| Formula | Space group | System | Method | Result |
|---|---|---|---|---|
| CaCePd2As2 | Pmma | -2.4% uniaxial strain along [001] | OFR2 | density of electronic states g(E) within roughly 0.4 eV on either side of the Fermi level 0.685 states/eV per atom; DOS spin polarization near E_F 51.55 %; largest local spin magnetic moment μ_spin 0.611 μB |
| CaCo2O3 | Cmmm | - | PBEsol | calculated band gap 0.00 eV |